{"compound": "gaseous PbF4", "system": "name: lead tetrafluoride", "method": "G0W0@ωB97X-D3(BJ)//ωB97X-D3(BJ)", "remark": "not checked against measurements", "vertical ionization energy from occupied level 2 (counted from the HOMO, degenerate levels as one) [eV]": 15.7, "vertical ionization energy from occupied level 3 (counted from the HOMO, degenerate levels as one) [eV]": 16.7, "vertical ionization energy from occupied level 4 (counted from the HOMO, degenerate levels as one) [eV]": 20.1, "vertical ionization energy from occupied level 5 (counted from the HOMO, degenerate levels as one) [eV]": 36.6}
{"compound": "gaseous GaCl3(NCMe)", "system": "name: (acetonitrile)trichlorogallium", "method": "G0W0@ωB97X-D3(BJ)//ωB97X-D3(BJ)", "remark": "not checked against measurements", "vertical ionization energy from occupied level 2 (counted from the HOMO, degenerate levels as one) [eV]": 11.2, "vertical ionization energy from occupied level 3 (counted from the HOMO, degenerate levels as one) [eV]": 11.5, "vertical ionization energy from occupied level 4 (counted from the HOMO, degenerate levels as one) [eV]": 12.6, "vertical ionization energy from occupied level 5 (counted from the HOMO, degenerate levels as one) [eV]": 14.3, "vertical ionization energy from occupied level 6 (counted from the HOMO, degenerate levels as one) [eV]": 14.7, "vertical ionization energy from occupied level 7 (counted from the HOMO, degenerate levels as one) [eV]": 17.7}
{"compound": "gaseous SnH3(vinyl)", "system": "name: trihydrido(vinyl)tin", "method": "G0W0@ωB97X-D3(BJ)//ωB97X-D3(BJ)", "remark": "not checked against measurements", "vertical ionization energy from occupied level 2 (counted from the HOMO, degenerate levels as one) [eV]": 10.9, "vertical ionization energy from occupied level 3 (counted from the HOMO, degenerate levels as one) [eV]": 11.8, "vertical ionization energy from occupied level 4 (counted from the HOMO, degenerate levels as one) [eV]": 14.2, "vertical ionization energy from occupied level 5 (counted from the HOMO, degenerate levels as one) [eV]": 15.6, "vertical ionization energy from occupied level 6 (counted from the HOMO, degenerate levels as one) [eV]": 17.1, "vertical ionization energy from occupied level 7 (counted from the HOMO, degenerate levels as one) [eV]": 19.2}
{"compound": "gaseous ZnMe2(PH3)", "system": "name: dimethyl(phosphine)zinc", "method": "G0W0@ωB97X-D3(BJ)//ωB97X-D3(BJ)", "remark": "not checked against measurements", "vertical ionization energy from occupied level 2 (counted from the HOMO, degenerate levels as one) [eV]": 9.8, "vertical ionization energy from occupied level 3 (counted from the HOMO, degenerate levels as one) [eV]": 11.9, "vertical ionization energy from occupied level 4 (counted from the HOMO, degenerate levels as one) [eV]": 12.9, "vertical ionization energy from occupied level 5 (counted from the HOMO, degenerate levels as one) [eV]": 13.3, "vertical ionization energy from occupied level 6 (counted from the HOMO, degenerate levels as one) [eV]": 14.3, "vertical ionization energy from occupied level 7 (counted from the HOMO, degenerate levels as one) [eV]": 14.3}
{"compound": "gaseous GaMe2(NCO)", "system": "name: (isocyanato)dimethylgallium", "method": "G0W0@ωB97X-D3(BJ)//ωB97X-D3(BJ)", "remark": "not checked against measurements", "vertical ionization energy from occupied level 2 (counted from the HOMO, degenerate levels as one) [eV]": 10.7, "vertical ionization energy from occupied level 3 (counted from the HOMO, degenerate levels as one) [eV]": 11.2, "vertical ionization energy from occupied level 4 (counted from the HOMO, degenerate levels as one) [eV]": 12.7, "vertical ionization energy from occupied level 5 (counted from the HOMO, degenerate levels as one) [eV]": 14.5, "vertical ionization energy from occupied level 6 (counted from the HOMO, degenerate levels as one) [eV]": 15.2, "vertical ionization energy from occupied level 7 (counted from the HOMO, degenerate levels as one) [eV]": 16.5}
{"compound": "gaseous GaMe2(GeH3)", "system": "name: (germyl)dimethylgallium", "method": "G0W0@ωB97X-D3(BJ)//ωB97X-D3(BJ)", "remark": "not checked against measurements", "vertical ionization energy from occupied level 2 (counted from the HOMO, degenerate levels as one) [eV]": 10.1, "vertical ionization energy from occupied level 3 (counted from the HOMO, degenerate levels as one) [eV]": 11.8, "vertical ionization energy from occupied level 4 (counted from the HOMO, degenerate levels as one) [eV]": 13.9, "vertical ionization energy from occupied level 5 (counted from the HOMO, degenerate levels as one) [eV]": 14.0, "vertical ionization energy from occupied level 6 (counted from the HOMO, degenerate levels as one) [eV]": 17.9, "vertical ionization energy from occupied level 7 (counted from the HOMO, degenerate levels as one) [eV]": 21.9}
{"compound": "gaseous ZnF2", "system": "name: zinc difluoride", "method": "G0W0@ωB97X-D3(BJ)//ωB97X-D3(BJ)", "remark": "not checked against measurements", "vertical ionization energy from occupied level 2 (counted from the HOMO, degenerate levels as one) [eV]": 14.6, "vertical ionization energy from occupied level 3 (counted from the HOMO, degenerate levels as one) [eV]": 15.0, "vertical ionization energy from occupied level 4 (counted from the HOMO, degenerate levels as one) [eV]": 15.0, "vertical ionization energy from occupied level 5 (counted from the HOMO, degenerate levels as one) [eV]": 19.5, "vertical ionization energy from occupied level 6 (counted from the HOMO, degenerate levels as one) [eV]": 19.5, "vertical ionization energy from occupied level 7 (counted from the HOMO, degenerate levels as one) [eV]": 35.5}
{"compound": "gaseous InMe3(NH3)", "system": "name: amminetrimethylindium", "method": "G0W0@ωB97X-D3(BJ)//ωB97X-D3(BJ)", "remark": "not checked against measurements", "vertical ionization energy from occupied level 2 (counted from the HOMO, degenerate levels as one) [eV]": 11.0, "vertical ionization energy from occupied level 3 (counted from the HOMO, degenerate levels as one) [eV]": 13.1, "vertical ionization energy from occupied level 4 (counted from the HOMO, degenerate levels as one) [eV]": 13.8, "vertical ionization energy from occupied level 5 (counted from the HOMO, degenerate levels as one) [eV]": 18.0, "vertical ionization energy from occupied level 6 (counted from the HOMO, degenerate levels as one) [eV]": 20.8, "vertical ionization energy from occupied level 7 (counted from the HOMO, degenerate levels as one) [eV]": 22.7}
{"compound": "gaseous SnMe3(NH2)", "system": "name: amidotrimethyltin", "method": "G0W0@ωB97X-D3(BJ)//ωB97X-D3(BJ)", "remark": "not checked against measurements", "vertical ionization energy from occupied level 2 (counted from the HOMO, degenerate levels as one) [eV]": 10.4, "vertical ionization energy from occupied level 3 (counted from the HOMO, degenerate levels as one) [eV]": 11.8, "vertical ionization energy from occupied level 4 (counted from the HOMO, degenerate levels as one) [eV]": 13.9, "vertical ionization energy from occupied level 5 (counted from the HOMO, degenerate levels as one) [eV]": 14.2, "vertical ionization energy from occupied level 6 (counted from the HOMO, degenerate levels as one) [eV]": 15.5, "vertical ionization energy from occupied level 7 (counted from the HOMO, degenerate levels as one) [eV]": 15.7}
{"compound": "gaseous GaCl3(NH3)", "system": "name: amminetrichlorogallium", "method": "G0W0@ωB97X-D3(BJ)//ωB97X-D3(BJ)", "remark": "not checked against measurements", "vertical ionization energy from occupied level 2 (counted from the HOMO, degenerate levels as one) [eV]": 11.6, "vertical ionization energy from occupied level 3 (counted from the HOMO, degenerate levels as one) [eV]": 11.7, "vertical ionization energy from occupied level 4 (counted from the HOMO, degenerate levels as one) [eV]": 13.0, "vertical ionization energy from occupied level 5 (counted from the HOMO, degenerate levels as one) [eV]": 13.9, "vertical ionization energy from occupied level 6 (counted from the HOMO, degenerate levels as one) [eV]": 16.6, "vertical ionization energy from occupied level 7 (counted from the HOMO, degenerate levels as one) [eV]": 19.4}
{"compound": "gaseous TeCl(OMe)", "system": "name: chloro(methoxo)tellurium", "method": "G0W0@ωB97X-D3(BJ)//ωB97X-D3(BJ)", "remark": "not checked against measurements", "vertical ionization energy from occupied level 2 (counted from the HOMO, degenerate levels as one) [eV]": 11.1, "vertical ionization energy from occupied level 3 (counted from the HOMO, degenerate levels as one) [eV]": 11.5, "vertical ionization energy from occupied level 4 (counted from the HOMO, degenerate levels as one) [eV]": 12.2, "vertical ionization energy from occupied level 5 (counted from the HOMO, degenerate levels as one) [eV]": 12.5, "vertical ionization energy from occupied level 6 (counted from the HOMO, degenerate levels as one) [eV]": 13.1, "vertical ionization energy from occupied level 7 (counted from the HOMO, degenerate levels as one) [eV]": 15.4}
{"compound": "gaseous ZnH(hmds)", "system": "name: (bis(trimethylsilyl)amido)hydridozinc", "method": "G0W0@ωB97X-D3(BJ)//ωB97X-D3(BJ)", "remark": "not checked against measurements", "vertical ionization energy from occupied level 2 (counted from the HOMO, degenerate levels as one) [eV]": 10.1, "vertical ionization energy from occupied level 3 (counted from the HOMO, degenerate levels as one) [eV]": 10.7, "vertical ionization energy from occupied level 4 (counted from the HOMO, degenerate levels as one) [eV]": 11.4, "vertical ionization energy from occupied level 5 (counted from the HOMO, degenerate levels as one) [eV]": 11.5, "vertical ionization energy from occupied level 6 (counted from the HOMO, degenerate levels as one) [eV]": 11.7, "vertical ionization energy from occupied level 7 (counted from the HOMO, degenerate levels as one) [eV]": 12.3}
{"compound": "gaseous ZnMe(NiPr2)", "system": "name: (diisopropylamido)(methyl)zinc", "method": "G0W0@ωB97X-D3(BJ)//ωB97X-D3(BJ)", "remark": "not checked against measurements", "vertical ionization energy from occupied level 2 (counted from the HOMO, degenerate levels as one) [eV]": 9.9, "vertical ionization energy from occupied level 3 (counted from the HOMO, degenerate levels as one) [eV]": 11.2, "vertical ionization energy from occupied level 4 (counted from the HOMO, degenerate levels as one) [eV]": 11.6, "vertical ionization energy from occupied level 5 (counted from the HOMO, degenerate levels as one) [eV]": 11.9, "vertical ionization energy from occupied level 6 (counted from the HOMO, degenerate levels as one) [eV]": 12.4, "vertical ionization energy from occupied level 7 (counted from the HOMO, degenerate levels as one) [eV]": 12.5}
{"compound": "gaseous GaH2I", "system": "name: dihydridoiodogallium", "method": "G0W0@ωB97X-D3(BJ)//ωB97X-D3(BJ)", "remark": "not checked against measurements", "vertical ionization energy from occupied level 2 (counted from the HOMO, degenerate levels as one) [eV]": 10.1, "vertical ionization energy from occupied level 3 (counted from the HOMO, degenerate levels as one) [eV]": 11.1, "vertical ionization energy from occupied level 4 (counted from the HOMO, degenerate levels as one) [eV]": 12.1, "vertical ionization energy from occupied level 5 (counted from the HOMO, degenerate levels as one) [eV]": 15.6, "vertical ionization energy from occupied level 6 (counted from the HOMO, degenerate levels as one) [eV]": 20.9, "vertical ionization energy from occupied level 7 (counted from the HOMO, degenerate levels as one) [eV]": 27.1}
{"compound": "gaseous TeH(NEtMe)", "system": "name: (ethylmethylamido)hydridotellurium", "method": "G0W0@ωB97X-D3(BJ)//ωB97X-D3(BJ)", "remark": "not checked against measurements", "vertical ionization energy from occupied level 2 (counted from the HOMO, degenerate levels as one) [eV]": 8.9, "vertical ionization energy from occupied level 3 (counted from the HOMO, degenerate levels as one) [eV]": 11.0, "vertical ionization energy from occupied level 4 (counted from the HOMO, degenerate levels as one) [eV]": 12.7, "vertical ionization energy from occupied level 5 (counted from the HOMO, degenerate levels as one) [eV]": 12.7, "vertical ionization energy from occupied level 6 (counted from the HOMO, degenerate levels as one) [eV]": 12.8, "vertical ionization energy from occupied level 7 (counted from the HOMO, degenerate levels as one) [eV]": 13.6}
{"compound": "gaseous MgCp(SiMe3)", "system": "name: (cyclopentadienyl)(trimethylsilyl)magnesium", "method": "G0W0@ωB97X-D3(BJ)//ωB97X-D3(BJ)", "remark": "not checked against measurements", "vertical ionization energy from occupied level 2 (counted from the HOMO, degenerate levels as one) [eV]": 8.9, "vertical ionization energy from occupied level 3 (counted from the HOMO, degenerate levels as one) [eV]": 10.4, "vertical ionization energy from occupied level 4 (counted from the HOMO, degenerate levels as one) [eV]": 13.1, "vertical ionization energy from occupied level 5 (counted from the HOMO, degenerate levels as one) [eV]": 13.3, "vertical ionization energy from occupied level 6 (counted from the HOMO, degenerate levels as one) [eV]": 13.8, "vertical ionization energy from occupied level 7 (counted from the HOMO, degenerate levels as one) [eV]": 13.9}
{"compound": "gaseous InMe2Ph", "system": "name: dimethyl(phenyl)indium", "method": "G0W0@ωB97X-D3(BJ)//ωB97X-D3(BJ)", "remark": "not checked against measurements", "vertical ionization energy from occupied level 2 (counted from the HOMO, degenerate levels as one) [eV]": 9.1, "vertical ionization energy from occupied level 3 (counted from the HOMO, degenerate levels as one) [eV]": 9.4, "vertical ionization energy from occupied level 4 (counted from the HOMO, degenerate levels as one) [eV]": 11.9, "vertical ionization energy from occupied level 5 (counted from the HOMO, degenerate levels as one) [eV]": 12.3, "vertical ionization energy from occupied level 6 (counted from the HOMO, degenerate levels as one) [eV]": 12.4, "vertical ionization energy from occupied level 7 (counted from the HOMO, degenerate levels as one) [eV]": 13.7}
{"compound": "gaseous AlH2(NHMe)", "system": "name: dihydrido(methylamido)aluminium", "method": "G0W0@ωB97X-D3(BJ)//ωB97X-D3(BJ)", "remark": "not checked against measurements", "vertical ionization energy from occupied level 2 (counted from the HOMO, degenerate levels as one) [eV]": 11.3, "vertical ionization energy from occupied level 3 (counted from the HOMO, degenerate levels as one) [eV]": 12.2, "vertical ionization energy from occupied level 4 (counted from the HOMO, degenerate levels as one) [eV]": 13.7, "vertical ionization energy from occupied level 5 (counted from the HOMO, degenerate levels as one) [eV]": 15.0, "vertical ionization energy from occupied level 6 (counted from the HOMO, degenerate levels as one) [eV]": 15.0, "vertical ionization energy from occupied level 7 (counted from the HOMO, degenerate levels as one) [eV]": 16.5}
{"compound": "gaseous ZnCl2(py)", "system": "name: dichloro(pyridine)zinc", "method": "G0W0@ωB97X-D3(BJ)//ωB97X-D3(BJ)", "remark": "not checked against measurements", "vertical ionization energy from occupied level 2 (counted from the HOMO, degenerate levels as one) [eV]": 10.6, "vertical ionization energy from occupied level 3 (counted from the HOMO, degenerate levels as one) [eV]": 10.8, "vertical ionization energy from occupied level 4 (counted from the HOMO, degenerate levels as one) [eV]": 11.0, "vertical ionization energy from occupied level 5 (counted from the HOMO, degenerate levels as one) [eV]": 11.6, "vertical ionization energy from occupied level 6 (counted from the HOMO, degenerate levels as one) [eV]": 11.6, "vertical ionization energy from occupied level 7 (counted from the HOMO, degenerate levels as one) [eV]": 11.8}
{"compound": "gaseous GaMe2(NC4H8)", "system": "name: dimethyl(pyrrolidino)gallium", "method": "G0W0@ωB97X-D3(BJ)//ωB97X-D3(BJ)", "remark": "not checked against measurements", "vertical ionization energy from occupied level 2 (counted from the HOMO, degenerate levels as one) [eV]": 9.9, "vertical ionization energy from occupied level 3 (counted from the HOMO, degenerate levels as one) [eV]": 10.6, "vertical ionization energy from occupied level 4 (counted from the HOMO, degenerate levels as one) [eV]": 11.6, "vertical ionization energy from occupied level 5 (counted from the HOMO, degenerate levels as one) [eV]": 12.0, "vertical ionization energy from occupied level 6 (counted from the HOMO, degenerate levels as one) [eV]": 12.9, "vertical ionization energy from occupied level 7 (counted from the HOMO, degenerate levels as one) [eV]": 13.3}
{"compound": "gaseous AlMe2(acac)", "system": "name: (acetylacetonato)dimethylaluminium", "method": "G0W0@ωB97X-D3(BJ)//ωB97X-D3(BJ)", "remark": "not checked against measurements", "vertical ionization energy from occupied level 2 (counted from the HOMO, degenerate levels as one) [eV]": 9.8, "vertical ionization energy from occupied level 3 (counted from the HOMO, degenerate levels as one) [eV]": 10.8, "vertical ionization energy from occupied level 4 (counted from the HOMO, degenerate levels as one) [eV]": 10.9, "vertical ionization energy from occupied level 5 (counted from the HOMO, degenerate levels as one) [eV]": 12.4, "vertical ionization energy from occupied level 6 (counted from the HOMO, degenerate levels as one) [eV]": 12.9, "vertical ionization energy from occupied level 7 (counted from the HOMO, degenerate levels as one) [eV]": 13.2}
{"compound": "gaseous InCl2(NiPr2)", "system": "name: dichloro(diisopropylamido)indium", "method": "G0W0@ωB97X-D3(BJ)//ωB97X-D3(BJ)", "remark": "not checked against measurements", "vertical ionization energy from occupied level 2 (counted from the HOMO, degenerate levels as one) [eV]": 10.9, "vertical ionization energy from occupied level 3 (counted from the HOMO, degenerate levels as one) [eV]": 11.2, "vertical ionization energy from occupied level 4 (counted from the HOMO, degenerate levels as one) [eV]": 11.4, "vertical ionization energy from occupied level 5 (counted from the HOMO, degenerate levels as one) [eV]": 11.7, "vertical ionization energy from occupied level 6 (counted from the HOMO, degenerate levels as one) [eV]": 11.9, "vertical ionization energy from occupied level 7 (counted from the HOMO, degenerate levels as one) [eV]": 12.0}